Calculated properties

monoclinic CuFeSc₂O₆ in Cm, monoclinic was studied in r²SCAN+U, where its crystal density equals 4.56 g/cm^3 and its formation energy ΔE_cp relative to the most competing phases equals 102 meV/atom.

hexagonal Hf₆Ni₂B in P6̄2m, hexagonal (NSP calculation) was studied in r2SCAN, where its crystal density equals 12.74 g/cm^3, its crystal binding energy relative to isolated atoms equals 6.22 eV per atom and its D(E_F) equals 0.915 per eV per atom.

Within r2SCAN, orthorhombic V₃Cu₂ in Fmmm, orthorhombic is found to have a crystal density of 7.41 g/cm^3, a crystal binding energy relative to isolated atoms of 4.34 eV per atom and a D(E_F) of 0.789 per eV per atom.

tetragonal ScGe₃N₅ in I4/m, tetragonal was studied in r2SCAN, where its crystal density equals 4.57 g/cm^3, its formation energy ΔE_cp relative to the most competing phases equals 72 meV/atom and its crystal binding energy relative to isolated atoms equals 4.94 eV per atom.

Within r2SCAN, monoclinic ZrMoO₅ in P2₁/c, monoclinic is found to have a crystal density of 4.93 g/cm^3, a formation energy ΔE_cp relative to the most competing phases of 14 meV/atom and a crystal binding energy relative to isolated atoms of 6.43 eV per atom.

Within r²SCAN+U, Ruddlesden–Popper Sr₃V₂O₇ is found to have a crystal density of 5.24 g/cm^3 and a formation energy ΔE_cp relative to the most competing phases of 7 meV/atom.

Within r2SCAN, hexagonal La₃PdInS₇ in P6₃, hexagonal is found to have a crystal density of 4.89 g/cm^3, a formation energy ΔE_cp relative to the most competing phases of 185 meV/atom and a crystal binding energy relative to isolated atoms of 4.89 eV per atom.

Within r2SCAN, Cu2Cd2O5 in C2/c is found to have a crystal density of 6.34 g/cm^3, a formation energy ΔE_cp relative to the most competing phases of 50 meV/atom and a crystal binding energy relative to isolated atoms of 3.59 eV per atom.

Within r2SCAN, cubic Be₃Sc₂Th₃O₁₂ in Ia3̄d, cubic is found to have a crystal density of 7.14 g/cm^3 and a crystal binding energy relative to isolated atoms of 7.15 eV per atom.

Within r²SCAN+rVV10, monoclinic CuCF₆ in P2₁, monoclinic is found to have a crystal density of 3.23 g/cm^3, a formation energy ΔE_cp relative to the most competing phases of 13 meV/atom and a crystal binding energy relative to isolated atoms of 4.10 eV per atom.

triclinic Cu₆In₉W₅O₂₀ in P1̄, triclinic (NSP calculation) was studied in r2SCAN, where its crystal density equals 8.18 g/cm^3, its crystal binding energy relative to isolated atoms equals 5.04 eV per atom and its D(E_F) equals 0.07 per eV per atom.

perovskite lanthanum rhodate was studied in r²SCAN+rVV10, where its crystal density equals 7.75 g/cm^3, its formation energy ΔE_cp relative to the most competing phases equals -75 meV/atom and its crystal binding energy relative to isolated atoms equals 6.17 eV per atom. When it is measured, the density is 7.866 g/cm³ (perovskite, from unit-cell volume).